## CdZnSn2As4(001) slab in I-4, #82
r2SCAN+rVV10 results
surface energy γ: 0.81 J/m²

## Cu2SnSe2S in Cmc21, (100) surface
r2SCAN+rVV10 results
surface energy γ: 0.35 J/m²

## L12 TiIr3(211) slab in Pm-3m, #221
r2SCAN meta-GGA results
surface energy γ: 3.13 J/m²

## Sr2AgScO4(101) slab in P4/mmm, #123
r2SCAN meta-GGA results
surface energy γ: 0.85 J/m²

## La6Rh3Au(10-3) slab in P2_1/m, #11
r2SCAN meta-GGA results
remark: perhaps lowered by a distortion
surface energy γ: 0.69 J/m²

## Sr2Nb5O9(100) slab in P4/mmm, #123
r2SCAN meta-GGA results
surface energy γ: 1.33 J/m²

## C15 HfNi2 in Fd-3m, (311) surface, no spin
r2SCAN meta-GGA results
surface energy γ: 2.34 J/m²

## sodium indate (NaInO2) in R-3m, #166, (10-14) slab
r2SCAN meta-GGA results
surface energy γ: 0.79 J/m²

## Ti5CoSb2(210) slab in I4/mcm, #140
r2SCAN meta-GGA results
surface energy γ: 1.46 J/m²

## MgCd3S4 in P-43m, (210) surface
r2SCAN+rVV10 results
surface energy γ: 0.76 J/m²

## Sc3SnB(100) slab in Pm-3m, #221
GGA-PBEsol results
surface energy γ: 1.46 J/m²

## Pt2CuSn4 in R-3m, (0001) surface
r2SCAN+rVV10 results
surface energy γ: 0.96 J/m²

## MnGaGe in P4/nmm, (112) surface
r2SCAN meta-GGA results
surface energy γ: 1.06 J/m²

## Nb3GeN(130) slab in Cmcm, #63
r2SCAN meta-GGA results
surface energy γ: 1.41 J/m²

## Ca2Pt7AlP3(114) slab in I-4m2, #119
r2SCAN meta-GGA results
surface energy γ: 1.29 J/m²

## Sc6As5S(131) slab in C2/m, #12
r2SCAN meta-GGA results
surface energy γ: 0.71 J/m²

## Sc4In2O9 in P-3c1, (01-11) surface
r2SCAN meta-GGA results
surface energy γ: 1.62 J/m²

## MgPtCd(10-10) slab in P6_3/mmc, #194
r2SCAN meta-GGA results
surface energy γ: 0.99 J/m²

## nordenskiöldine (CaSn(BO3)2), (10-14) slab
r2SCAN meta-GGA results
surface energy γ: 0.95 J/m²

## Ga2TeSe4 in I4/m, (110) surface
r2SCAN meta-GGA results
surface energy γ: 0.23 J/m²

## SmCo4Sn6 in I-42m, (112) surface
r2SCAN+rVV10 results
surface energy γ: 1.30 J/m²

## LiMgPt2Al2(10-11) slab in P-3m1, #164
r2SCAN meta-GGA results
surface energy γ: 1.27 J/m²

## Hg2In2S(10-14) slab in R-3m, #166
r2SCAN+rVV10 results
surface energy γ: 0.55 J/m²

## RhHf7O16 in P1, (010) surface
r2SCAN meta-GGA results
remark: may be polar
surface energy γ: 1.38 J/m²